* gas-phase dissociation InMe2(NHMe) → InMe(NHMe) + CH3: B2GP-PLYP-D3(BJ)//ωB97X-D3(BJ) (remark: not checked against measurements) bond dissociation energy at 0 K 2.64 eV
* the gas-phase dissociation GaH2Cl → GaHCl + H: PBE0-D3(BJ)//ωB97X-D3(BJ) (remark: not checked against measurements) bond dissociation energy at 0 K 3.17 eV
* the gas-phase dissociation OsOF3 → OsF3 + O: ωB97M-V//ωB97X-D3(BJ) (remark: not checked against measurements) bond dissociation energy at 0 K 5.11 eV
* Ir(OAc)₃ → Ir(OAc)₂ + OAc (gas phase): r²SCAN-D4//ωB97X-D3(BJ) (remark: not checked against measurements) bond dissociation energy at 0 K 3.25 eV
* the gas-phase dissociation Ta(tBu)Cl4 → TaCl4 + tBu: ωB97M-V//ωB97X-D3(BJ) (remark: not checked against measurements) bond dissociation energy at 0 K 1.84 eV
* the gas-phase dissociation InMe(nPr) → In(nPr) + CH3: PBE0-D3(BJ)//ωB97X-D3(BJ) (remark: not checked against measurements) bond dissociation energy at 0 K 1.18 eV
* gas-phase dissociation Ni(MeCp)H → NiH + MeCp: ωB97M-V//ωB97X-D3(BJ) (remark: not checked against measurements) bond dissociation energy at 0 K 2.65 eV
* the gas-phase dissociation BCl2 → BCl + Cl: B2GP-PLYP-D3(BJ)//ωB97X-D3(BJ) (remark: not checked against measurements) bond dissociation energy at 0 K 3.52 eV
* the gas-phase dissociation WSCl3 → WCl3 + S: ωB97M-V//ωB97X-D3(BJ) (remark: not checked against measurements) bond dissociation energy at 0 K 4.76 eV
* gas-phase dissociation HfCl3(OiPr) → HfCl3 + OiPr: PBE0-D3(BJ)//ωB97X-D3(BJ) (remark: not checked against measurements) bond dissociation energy at 0 K 5.30 eV
* dissociation of IrF₂(NH₂) into IrF(NH₂) and F in the gas phase: PBE0-D3(BJ)//ωB97X-D3(BJ) (remark: not checked against measurements; a ground state's spin is unsure) bond dissociation energy at 0 K 3.77 eV
* gas-phase dissociation tBuCHO → (CH3)3CCO + H, parent molecule: 2,2-dimethylpropanal: ωB97M-V//ωB97X-D3(BJ) (remark: not checked against measurements) bond dissociation energy at 0 K 3.76 eV